- In4HgSeTe2 (P2/m), at 2 GPa: GGA-PBEsol DOS within ~0.2 eV of E_F 0.383 states/eV per atom
- Zn2AgZr (P4/mmm): GGA-PBEsol DOS within ~0.2 eV of E_F 0.746 states/eV per atom, polycrystalline shear modulus in the Voigt-Reuss-Hill approximation 35.04 GPa, Hill-averaged Young's modulus 94.99 GPa, C11 148.4 GPa, C12 74.82 GPa, C13 104.8 GPa
- GaSc2BP4 (Pm): GGA-PBEsol DOS within ~0.2 eV of E_F 0.239 states/eV per atom, polycrystalline shear modulus in the Voigt-Reuss-Hill approximation 46.08 GPa, Hill-averaged Young's modulus 117.0 GPa, Hill-averaged Poisson ratio 0.270, longitudinal wave velocity of the polycrystalline aggregate 6.300 km/s, isotropic aggregate V_S 3.538 km/s
- GaLu2 (I4/mmm): GGA-PBEsol DOS within ~0.2 eV of E_F 0.714 states/eV per atom, ⟨v_F⟩ 3.330 10⁵ m/s, polycrystalline shear modulus in the Voigt-Reuss-Hill approximation 45.27 GPa, Hill-averaged Young's modulus 110.4 GPa, C11 117.3 GPa, C12 27.56 GPa
- TiNb3CN2 (Immm): r2SCAN+rVV10 DOS within ~0.2 eV of E_F 0.484 states/eV per atom
- rock-salt TiN (Fm-3m), +3.6% shear strain between [001] and [110]: LDA DOS within ~0.2 eV of E_F 0.414 states/eV per atom, ⟨v_F⟩ 7.061 10⁵ m/s
- CoB2 (P63/mmc): HSE DOS within ~0.2 eV of E_F 0.262 states/eV per atom
- InCuAg (I4mm): HSEsol DOS within ~0.2 eV of E_F 0.198 states/eV per atom, ⟨v_F⟩ 13.89 10⁵ m/s
- IrV (Pm-3m): TM DOS within ~0.2 eV of E_F 1.191 states/eV per atom, ⟨v_F⟩ 3.576 10⁵ m/s, spin polarization near the Fermi level 58.08 %, maximum site-projected spin moment 1.232 μ_B
- ZrHfGe (P4/nmm): r²SCAN DOS within ~0.2 eV of E_F 0.591 states/eV per atom, Drude plasma energy ħω_p averaged over directions 3.987 eV, in-plane Drude plasma frequency 4.312 eV, c-axis Drude plasma frequency 3.242 eV, direction-averaged ρλ 15.21 10⁻¹⁶ Ω m², resistivity–mean free path product in the basal plane 13.26 10⁻¹⁶ Ω m²
- Ni3W4 (P6/mmm), constrained to the Ta4Ni3 lattice: BLYP DOS within ~0.2 eV of E_F 1.280 states/eV per atom
- Mo2P3 (P-6m2), +2.25% biaxial strain in the (0001) plane, other dimensions held: OFR2 DOS within ~0.2 eV of E_F 0.225 states/eV per atom, strain-induced change in total energy 15.77 meV per atom, mean in-plane stress (negative in compression) 7.120 GPa
- BaSrF2 (R-3m), +3% biaxial strain in the (0001) plane, other dimensions held: r²SCAN DOS within ~0.2 eV of E_F 0.234 states/eV per atom, ⟨v_F⟩ 2.782 10⁵ m/s, strain-induced change in total energy 12.82 meV per atom, mean in-plane stress (negative in compression) 2.241 GPa
- CaLaLuZn (I4/mmm): PBEsol+U DOS within ~0.2 eV of E_F 1.132 states/eV per atom
- V3Se2 (I4/mmm): rVV10 DOS within ~0.2 eV of E_F 0.684 states/eV per atom, polycrystalline shear modulus in the Voigt-Reuss-Hill approximation 34.08 GPa, Hill-averaged Young's modulus 87.80 GPa, C11 240.1 GPa, C12 71.05 GPa, C13 16.64 GPa
- aluminum monotelluride (AlTe) (F-43m): TASK DOS within ~0.2 eV of E_F 1.070 states/eV per atom, ⟨v_F⟩ 4.578 10⁵ m/s
- Pt3In2Cu (P-3m1), on the lattice of Pt3Ag2Cu: OFR2 DOS within ~0.2 eV of E_F 0.542 states/eV per atom
- Ru5TaSi4 (P4/mmm), -1.5% (110) biaxial strain: GAM DOS within ~0.2 eV of E_F 0.339 states/eV per atom, mean in-plane stress (negative in compression) -8.085 GPa
- ordered Mg0.5Zn1.5Ag (P6/mmm), constrained to the MgPd2Zn3 lattice: GGA-PBEsol DOS within ~0.2 eV of E_F 0.273 states/eV per atom, Drude plasma energy ħω_p averaged over directions 6.798 eV, in-plane Drude plasma frequency 6.271 eV, c-axis Drude plasma frequency 7.744 eV, direction-averaged ρλ 11.52 10⁻¹⁶ Ω m², resistivity–mean free path product in the basal plane 12.89 10⁻¹⁶ Ω m²
- rock-salt gallium telluride (Fm-3m), +4.5% shear deformation between [001] and [110]: rSCAN DOS within ~0.2 eV of E_F 0.407 states/eV per atom, ⟨v_F⟩ 11.00 10⁵ m/s, strain-induced change in total energy 3.918 meV per atom, shearing stress (τ) 1.250 GPa
- Ga3AlN3As (Pm), +1.2% biaxial strain in the (001) plane: LAK DOS within ~0.2 eV of E_F 0.022 states/eV per atom
- ZnCoMn2 (P4mm), (100) plane strained biaxially by +1.5%, remaining dimensions unchanged: r²SCAN DOS within ~0.2 eV of E_F 0.676 states/eV per atom, ⟨v_F⟩ 2.915 10⁵ m/s, spin polarization near the Fermi level -46.36 %, maximum site-projected spin moment 4.044 μ_B, strain-induced change in total energy 3.800 meV per atom, mean in-plane stress (negative in compression) 2.694 GPa
- B3AlP3As (Amm2), at 1.5 GPa: WC DOS within ~0.2 eV of E_F 0.064 states/eV per atom
- Sn3AgBa (I4mm): AM05+U+SOC DOS within ~0.2 eV of E_F 0.270 states/eV per atom
- FeSi-type rhenium monosilicide: MS1 DOS within ~0.2 eV of E_F 0.628 states/eV per atom
- MoZrN2 (Pmmn): r²SCAN DOS within ~0.2 eV of E_F 0.517 states/eV per atom
- AlB4N3P2 (Cm): vdW-DF-cx DOS within ~0.2 eV of E_F 0.161 states/eV per atom
- Al3CuZr3Ge2 (P-62m): r2SCAN+SOC (remark: doubtful: the average over energy may be far from the value at the Fermi level itself, and can even change the other way) DOS within ~0.2 eV of E_F 0.267 states/eV per atom
- RhMnF6 (R-3): r2SCAN-L (remark: not the ground state) DOS within ~0.2 eV of E_F 0.611 states/eV per atom, spin polarization near the Fermi level 100 %, maximum site-projected spin moment 3.588 μ_B
- C49 zirconium disilicide: r2SCAN+SOC DOS within ~0.2 eV of E_F 0.223 states/eV per atom
- ZrTaC2 (Pmmn): LDA DOS within ~0.2 eV of E_F 0.285 states/eV per atom
- AlBNP (Pmm2), -1% (010) biaxial strain: r2SCAN-L DOS within ~0.2 eV of E_F 0.153 states/eV per atom, ⟨v_F⟩ 8.686 10⁵ m/s, strain-induced change in total energy 1.658 meV per atom, mean in-plane stress (negative in compression) -2.389 GPa